DFT results

compound; symmetry; system; theory; result
antiperovskite Fe₃ZnC; -; -; OFR2; "highest magnetic moment on any atom 1.35 μ_B; saturation magnetization 0.91 T; magnitude of the spin polarisation of the Fermi-level density of states 82 %; FM stabilisation energy against the most favourable competing order 5 meV per magnetic atom"
Cs₄Li₃AlAs₂Te₂; Pccm, #49; -; DFT-HSE06; theoretical band gap 2.31 eV
NiRuGa2; Fm-3m; -; DFT-r2SCAN; total magnetic moment per atom 0.00 μ_B/atom
Sc₄Zr₂Ti₃Al₁₉; Pmmm, #47; -; DFT-r2SCAN; mean atomic volume 17.0 Å³/atom
In2SeS2; I41/amd; -; DFT-r2SCAN; total magnetic moment per atom 0.00 μ_B/atom
Sc₂Ta₂W₃Re₂; P3̄m1, #164; (101̄1) surface plane; r²SCAN+rVV10; surface energy 3.19 J/m2
RbIn₃Ta₃WO₁₂; R3̄m, #166; (0001) surface plane; DFT-r2SCAN; surface energy 0.90 J/m2
BaCoO₂; P3₁21, #152; -; r²SCAN+U; "highest magnetic moment on any atom 2.38 μ_B; saturation magnetization 0.00 T; FM stabilisation energy against the most favourable competing order -74 meV per magnetic atom"
LiSc₂Zr₃Pt₄AuPb₂Sn₃; I4̄m2, #119; -; r²SCAN+rVV10; mean atomic volume 20.9 Å³/atom
LiAg3HfTe4; P-43m; -; HSE06 with spin-orbit coupling; "difference between the direct and fundamental band gaps (HSE06+SOC) 0.42 eV; decrease in the HSE06 bandgap on including SOC 0.15 eV"
ZnIn4As4Te; I-4; neutral Zn vacancy, Zn-rich; DFT-r2SCAN; formation enthalpy 2.77 eV
W2Pb; I4/mmm; (001) surface; DFT-r2SCAN; surface energy 0.28 J/m2